First-principles data

crystal	symmetry	functional	result
orthorhombic Bi2GeO5	Cmc21, #36	r2SCAN with spin-orbit coupling	spin splitting at the valence edge in r2SCAN 0.000 meV; linear coefficient of the valence edge's spin splitting in r2SCAN 0.08 eV Å; share of Rashba's pattern in the valence edge's spins in r2SCAN 61 %; share of the valence edge's spins on one axis in r2SCAN 99 %; overall share of the valence edge's spins on one axis in r2SCAN 99 %
Bi28Mo2O47	P1	r2SCAN with spin-orbit coupling	spin splitting at the valence edge in r2SCAN 0.000 meV; linear coefficient of the valence edge's spin splitting in r2SCAN 0.02 eV Å; share of Rashba's pattern in the valence edge's spins in r2SCAN 0.00 %; spin splitting at the conduction edge in r2SCAN 32 meV; linear coefficient of the conduction edge's spin splitting in r2SCAN 0.27 eV Å